First-principles data

Within PBE, Al2CuTi in #44 is found to have a volume of 15.1 Å3/atom.